Simulation summary

monoclinic Fe₅CoAl₆(2 0 1̄) surface (P2/m) | r2SCAN meta-GGA | surface energy σ 1.88 J/m2
monoclinic Pd₈CuAu₂(5 1 1̄) surface (C2/m) | r2SCAN meta-GGA | surface energy σ 1.41 J/m2
cubic Cu₂MnTe₂(1 1 1) surface (F4̄3m) | r2SCAN meta-GGA (remark: may be polar) | surface energy σ 0.47 J/m2
orthorhombic TaIrSi(2 1 0) surface (Pnma) | r²SCAN+rVV10 | surface energy σ 2.80 J/m2
cubic Cs₁₆IF₁₅(1 1 0) surface (Fm3̄m) | r2SCAN meta-GGA (remark: perhaps lowered by a distortion) | surface energy σ 0.07 J/m2
Ti16C5N3 (Cm), (001) surface | r2SCAN meta-GGA | surface energy σ 2.42 J/m2
triclinic Ba₈Ca₈Mo₇TeF₅₆(0 1 1) surface (P1) | r²SCAN+U | surface energy σ 0.44 J/m2
orthorhombic BaPd₃Si(0 1 0) surface (Imma) | r²SCAN+rVV10 | surface energy σ 1.33 J/m2
tetragonal Tl₂₄CaHg₇Br₄₀(1 1 2) surface (I4̄m2) | r2SCAN meta-GGA | surface energy σ 0.13 J/m2
orthorhombic LiCdBi(1 0 0) surface (Pnma) | r²SCAN+rVV10 | surface energy σ 0.33 J/m2
Ba4Pt (P2/m), (100) surface | r²SCAN+rVV10 | surface energy σ 0.32 J/m2
tetragonal LaIr₄In₆(1 1 2) surface (I4̄2m) | r2SCAN meta-GGA | surface energy σ 1.13 J/m2